First-principles data

Compound & Symmetry & Case & Theory & Remark & Result \\
\hline
Ag$_2$ZnGeTe$_2$Se$_2$ & No. 1 & - & PET-MAD-S 1.6 (machine-learned potential) & - & atomic volume 27.6 Å3/atom \\
RhNi$_2$Zn$_3$ & No. 123 & - & r²SCAN+rVV10 & - & formation enthalpy -0.32 eV/atom \\
CoB & Cmcm & - & PET-OMAD-S (machine-learned potential) & without LO-TO splitting & highest phonon wavenumber at q = 0 (without LO–TO splitting) 708 cm-1 \\
K$_2$Mg$_2$AsBi & No. 99 & - & DFT-PBEsol & - & atomic volume 29.6 Å3/atom \\
HgBe$_4$S$_5$ & No. 119 & -3% uniaxial strain along [110], other dimensions held & DFT-HSE06 & - & calculated direct band gap 3.079 eV \\
Ta$_3$V & No. 63 & - & DFT-PBEsol & - & electron-phonon coupling strength λ 1.176; electronic mean free path ℓ at 300 K 2.206 nm \\
Na$_2$MgZrS$_4$ & No. 10 & - & DFT-PBEsol & without LO-TO splitting & highest phonon wavenumber at q = 0 (without LO–TO splitting) 328 cm-1 \\
Ca$_3$Cd$_2$Cu$_2$As$_4$ & No. 164 & - & PET-OMAD-S (machine-learned potential) & - & elastic stiffness constant C$_{44}$ 33.66 GPa; Voigt-Reuss-Hill Poisson ratio ν$_{VRH}$ 0.243; longitudinal wave velocity of the polycrystalline aggregate 4.444 km/s; transverse acoustic velocity v$_T$ in polycrystalline form 2.589 km/s; Debye temperature from elastic wave velocities 309.7 K \\